DFT results

Q: What does PBE0-D3(BJ)//ωB97X-D3(BJ) give for the reaction RhCl(CO)₂(g) + Si₂Cl₆(g) → Rh(SiCl₃)(CO)₂(g) + SiCl₄(g) (remark: not checked against measurements)?
A: The ΔHr(T = 298 K) is -71.4 kJ mol⁻¹.

Q: What does rev-vdW-DF2 give for the N_Te–V_Te complex with the vacancy across the layer in free-standing monolayer 2H-MoTe₂ (remark: not checked against measurements)?
A: The association energy (neutral defects, positive if bound) is 1.14 eV.

Task: estimate the transition-state theory on rev-vdW-DF2//r2SCAN+rVV10 result for the reaction OH* + AcOH → OAc* + H2O (AcOH = acetic acid) on monoclinic ZrO₂(1̄11), hydroxylated (4.5 bridging OH per nm²) (1.33 nm² periodic slab, gas held at 10 Pa) (remark: this method missed its lab check on sticking probabilities; an upper limit; includes a rearrangement of the surface; no saddle was found; the product isn't quite the equation's).
Answer: log10 of the net rate per site in s⁻¹ at 150 °C, ignoring competing reactions 4.5, log10 of the net rate per site in s⁻¹ at 250 °C, ignoring competing reactions 4.5, log10 of the net rate per site in s⁻¹ at 350 °C, ignoring competing reactions 4.4 and log10 of the net rate per site in s⁻¹ at 450 °C, ignoring competing reactions 4.4

Q: What does B2GP-PLYP-D3(BJ)//ωB97X-D3(BJ) give for the gas-phase dissociative ionization e⁻ + TeO2Cl → TeOCl⁺ + O + 2 e⁻ (remark: not checked against measurements)?
A: The thermodynamic threshold energy at 0 K is 11.21 eV.

Q: What does PBEsol give for the band of the bend of OH bonded to Hf (mixed with the torsion of OH bonded to Si; Hf-O stretch of OH bonded to Hf; one mode per cell) at the reacting site after the step Hf-O-H* + ZrCl4 → Hf-O-ZrCl3* + HCl (earlier: HfCl4 binds at O-H and loses Cl as HCl, then H2O replaces the grafted group's Cl with OH, releasing HCl (three times)) on (101)-oriented alpha-cristobalite SiO₂ with 4.9 Q3 Si-OH surface sites per nm² (computational cell 1.6 nm² in area) (remark: such values missed their lab check in r2SCAN+rVV10; the product may have lower forms)?
A: The ν̃_harm is 490 cm-1.

Q: What does r²SCAN give for an O atom (bonded to 3 Ga; to 4 Ga without the defect; 3.00 Å from the defect) at an O vacancy (charge +2; the missing O was bonded to 2 Ga; nearest metals Ga at 2.4 Å, Ga at 2.7 Å, Ga at 3.0 Å, Ga at 3.3 Å and Ga at 3.5 Å) in amorphous Ga₂O₃ (a-Ga₂O₃) (remark: not checked against measurements; a learned potential made the glass; without the cell's charged background, about 0.2 eV higher per unit of positive charge; with the core hole its sign may differ)?
A: The O 1s XPS binding energy shift (initial-state approximation) referenced to the mean of all O sites in the defect-free film is 1.05 eV and the O 1s BE shift (initial state only, same atom, defective minus pristine) is 0.36 eV.

Q: What does r2SCAN+rVV10//rev-vdW-DF2 give for the reaction CH2C(O)CHC(CH2)O* → CH2C(O)CHC(CH)O* + H* on Ru(0001) (remark: the same calculation in rev-vdW-DF2 missed its lab check)?
A: The activation barrier relative to the adsorbed reactant is 0.98 eV.

Task: estimate the HSE06 on r2SCAN geometries result for an O atom (bonded to 1 In, 1 Ga and 1 Zn; 2.75 Å from the defect) at an O vacancy holding one H (charge -1; as H on metal; the missing O was bonded to 2 In and 1 Zn; nearest metals In at 2.1 Å, In at 2.1 Å, Zn at 2.2 Å, Zn at 2.7 Å and Zn at 3.6 Å) in amorphous InGaZnO4 of low density (4.75 g/cm³) (remark: such values missed their lab check; a learned potential made the glass; metals trap two of the electrons, and in HSE06 such forms are almost never as stable as charge +1).
Answer: ¹⁷O QCC (C_Q) -5.61 MHz